When Ge₂HfZrO₆ (space group No. 123) is calculated with LAK (remark: doubtful), the hole mass (harmonic mean over directions) is 1.641 m_e.

We ran LDA on Al₂PAs (space group No. 156) and found that its hole mass (harmonic mean over directions) is 0.333 m_e.

When W₂SSe₃ (space group No. 156) is calculated with r2SCAN, the hole mass (harmonic mean over directions) is 0.735 m_e.

We ran PBE on AlGa₅N₆ (space group No. 8) (uniaxially strained by -3.6% along [010], zero transverse strain) and found that its hole mass (harmonic mean over directions) is 0.491 m_e, its energy relative to the unstrained cell is 16.66 meV/atom and its uniaxial stress, positive in tension is -12.97 GPa.

We ran PBE on YSc2InN4 (space group I4/mmm) (remark: doubtful) and found that its hole mass (harmonic mean over directions) is 0.444 m_e.

When NbTaK₂O₆ (space group No. 160) (ε_biax = +4.5% in the (0001) plane, all other strains zero) is calculated with PBE (remark: doubtful), the hole mass (harmonic mean over directions) is 1.799 m_e.

When SnSi₅Ge₆ (space group No. 8) is calculated with PBEsol (remark: doubtful: the gap is so narrow that the bands may be inverted), the hole mass (harmonic mean over directions) is 0.123 m_e.

When Al₆GaSbAs₆ (space group No. 44) is calculated with PBE+D3 (remark: doubtful), the hole mass (harmonic mean over directions) is 0.218 m_e.

We ran PBEsol+D3 on Si₂GeO₆ (space group No. 21) (uniaxial strain ∥ [100]: +1%) (remark: doubtful) and found that its hole mass (harmonic mean over directions) is 2.671 m_e.

When NbTaNa₂O₆ (space group No. 146) is calculated with r2SCAN (remark: doubtful), the hole mass (harmonic mean over directions) is 4.698 m_e.

We ran PBE on SnPb₅S₃Se₃ (space group No. 8) (remark: doubtful) and found that its hole mass (harmonic mean over directions) is 0.151 m_e.

When KSrBr3 (space group P4/mbm) (on the lattice of KSrCl3) is calculated with PBE (remark: doubtful), the hole mass (harmonic mean over directions) is 1.150 m_e.

When Ti₃HfO₈ (space group No. 12) is calculated with r2SCAN, the hole mass (harmonic mean over directions) is 2.477 m_e.

We ran mBJ on laffittite (HgAgAsS₃) (biaxial ε∥ = -1%, (001) plane) and found that its hole mass (harmonic mean over directions) is 1.295 m_e.

We ran PBEsol on Mg₄S₃Te (space group No. 8) (remark: doubtful) and found that its hole mass (harmonic mean over directions) is 0.602 m_e.

When orthorhombic tridymite (SiO₂) (space group No. 20) (uniaxial strain ∥ [010]: +3%) is calculated with revPBE+D3(BJ) (remark: doubtful), the hole mass (harmonic mean over directions) is 2.529 m_e.

When TiO2 (anatase, I41/amd) is measured, the hole mass is 0.8 m_e. When TiO₂ (space group No. 166) is calculated with PBEsol (remark: doubtful), the hole mass (harmonic mean over directions) is 1.290 m_e.

We ran r2SCAN on In₈TeSeS₆ (space group No. 8) (biaxial ε∥ = -0.5%, (010) plane) and found that its hole mass (harmonic mean over directions) is 0.854 m_e.

When sillimanite (Al₂SiO₅) (space group No. 62) is calculated with PBEsol, the hole mass (harmonic mean over directions) is 2.422 m_e.

When ZrGe3O8 (space group P-4m2) is calculated with PBEsol, the hole mass (harmonic mean over directions) is 2.946 m_e.

We ran revPBE on Pb3ZrTi2O9 (space group Pm) (+2.25% biaxial strain in the (001) plane) and found that its hole mass (harmonic mean over directions) is 0.592 m_e.

When TiHfO₄ (space group No. 31) (uniaxial strain ∥ [010]: -3%) is calculated with PBEsol (remark: doubtful), the hole mass (harmonic mean over directions) is 3.485 m_e.

We ran PBE on SnTi₂Pb₃O₉ (space group No. 8) (biaxial ε∥ = +0.75%, (001) plane) and found that its hole mass (harmonic mean over directions) is 0.696 m_e, its energy relative to the unstrained cell is 0.587 meV/atom and its mean in-plane stress, positive in tension is 1.137 GPa.

When HfSi3C4 (space group P3m1) is calculated with PBE, the hole mass (harmonic mean over directions) is 2.363 m_e.

When BiTlCs₂Br₆ (space group No. 225) is calculated with r2SCAN+D3(BJ), the hole mass (harmonic mean over directions) is 0.199 m_e.

When In4GaP4As (space group Cm) is calculated with PBE, the hole mass (harmonic mean over directions) is 0.108 m_e.

We ran PBE on BaCs₄Br₆ (space group No. 167) (remark: doubtful) and found that its hole mass (harmonic mean over directions) is 2.284 m_e.

When Pb₅S₂SeTe₂ (space group No. 160) is calculated with LDA (remark: doubtful: the gap is so narrow that the bands may be inverted), the hole mass (harmonic mean over directions) is 0.658 m_e.

When Al₃GaSc₂N₆ (space group No. 8) (ε_biax = +2% in the (100) plane, all other strains zero) is calculated with PBE, the hole mass (harmonic mean over directions) is 0.350 m_e, the energy relative to the unstrained cell is 12.51 meV/atom and the mean in-plane stress, positive in tension is 9.997 GPa.

We ran PBE+D4 on Al₃InPAs₃ (space group No. 6) and found that its hole mass (harmonic mean over directions) is 0.238 m_e.

When CaBaHf2O6 (space group Amm2) (on the lattice of CaPbHf2O6) is calculated with mBJ (remark: doubtful), the hole mass (harmonic mean over directions) is 1.691 m_e.

We ran PBEsol on tetragonal Ruddlesden-Popper Hf₂Sr₃O₇ and found that its hole mass (harmonic mean over directions) is 1.349 m_e.